Simulation summary

According to MACE-MPA-0+D3(BJ) (machine-learned potential), neutral interstitial As (As_i) in In2Ga2P3As [No. 42] (32-atom supercell, elemental reference states) has an E_form of 2.32 eV. At the BEEF-vdW level, a neutral vacant N site (Va_N) in Zr8N2O [No. 12] (33-atom supercell, elemental reference states) (remark: doubtful: it includes the strain energy of another functional's geometry) shows an E_form of 3.94 eV. At the r2SCAN+rVV10 level, a neutral Pd vacancy (site 2 of 2) in Pd2SeS3 [Pc] (24-atom cell, from the pure elements) shows an E_form of 1.95 eV. At the r2SCAN meta-GGA level, a neutral vacant As site (Va_As) (site 3 of 3) in B6PAs3Sb2 [No. 156] (48-atom supercell, elemental reference states) shows an E_form of 5.38 eV. At the SevenNet-l3i5 (machine-learned potential) level, a neutral C vacancy in HfRu3C [Pm-3m] (40-atom cell, from the pure elements) shows an E_form of 0.48 eV. According to vdW-DF-C09, a neutral vacant Ni site (Va_Ni) (site 1 of 4) in Sc3Ni8Sn [No. 8] (36-atom supercell, elemental reference states) (remark: doubtful: it includes the strain energy of another functional's geometry) has an E_form of 1.65 eV. According to HSE06 hybrid DFT, a neutral vacant S site (Va_S) (site 5 of 5) in ordered PtS1.25Te0.75 [No. 6] (24-atom supercell, elemental reference states) (remark: doubtful: it includes the strain energy of another functional's geometry) has an E_form of 1.86 eV. According to HSE06 hybrid DFT, neutral interstitial Ga (Ga_i) in In3GaAs3Sb [No. 1] (32-atom supercell, elemental reference states) (remark: doubtful: it includes the strain energy of another functional's geometry) has an E_form of 1.97 eV.